Computed values

r2SCAN gives Si on the As site in Pt5YAs (space group P4/mmm) (1 in 4) a density of states within about 0.4 eV of the Fermi level of 0.219 states/eV per atom.